## C_O near the a-SiO$_{2}$/a-InGaZnO$_{4}$ interface, 1.7 angstroms inside the InGaZnO$_{4}$ (amorphous) from interface 1
HISS results
remark: one site in one model; a metastable level in HSE06; the glass itself may hold the carrier; the same calculation in HSE06 missed its lab check
0/-1 trap level above the valence band edge of amorphous InGaZnO$_{4}$: 3.21 eV